Q: What does r²SCAN+U give for ULi2CsBr6 (C2/c, No. 15)?
A: The other spins edge below the valence band top is 2.31 eV and the other spins edge above the conduction band bottom is 0.24 eV.

Q: What does r²SCAN+U give for trigonal TlMgUBr<sub>6</sub> (P-31c, no. 163)?
A: The other spins edge below the valence band top is 1.78 eV and the other spins edge above the conduction band bottom is 0.31 eV.

Q: What does r²SCAN+U give for trigonal TlU(PO<sub>4</sub>)<sub>2</sub> (P-3m1, no. 164)?
A: The other spins edge below the valence band top is 0.17 eV and the other spins edge above the conduction band bottom is 0.24 eV.

Task: estimate the r²SCAN+U result for rhombohedral TlBi<sub>2</sub>NiO<sub>6</sub> (R3, no. 146).
Answer: other spins edge below the valence band top 0.14 eV and other spins edge above the conduction band bottom 1.89 eV